First-principles data

Sr₄Cu₃AgZn₂ (space group Cm) by MACE-MPA-0 (machine-learned potential) -> bulk modulus B 30 GPa
Nb₃Ru₄Al (space group P4/mmm), neutral Nb antisite on the Al site (NbAl), 32-atom supercell by HSE -> average DOS within approximately ±0.4 eV of the Fermi level 0.527 states/eV per atom
Ca₂YCu₂ (space group P4/mbm), Mn atom occupying a Cu lattice site (MnCu), on 1 of 12 sublattice sites by r²SCAN+rVV10 -> ΔE_sub 0.77 eV
CdInPS (space group R3m) by HSE -> V/N 25.6 Å3/atom
Rb₂MnI₆ (space group Fm3̄m), neutral native Rb interstitial (Rbᵢ), 36-atom supercell by GGA-PBEsol -> total spin magnetic moment of the cell 13 μB, maximum site-projected spin moment 3.389 μB
Sn₂Zr₃Se₈ (space group C2/m), (1 1 0) facet, 20.0 Å thick layer by r²SCAN -> γ_surf 0.37 J/m²
Nb₅Te₄ (space group I4/m), Al atom occupying a Nb lattice site (AlNb) (7-fold site), doped with 6.67% aluminum by OFR2 (remark: doubtful: the cells may differ in a second way, such as a distortion that only some of them made, so their differences needn't come from the stated change) -> average DOS within approximately ±0.4 eV of the Fermi level 0.545 states/eV per atom
La₂Rh (space group R3̄m), (112̄0) facet, 8.5 Å thick layer by HSE -> computed electronic band gap 0.00 eV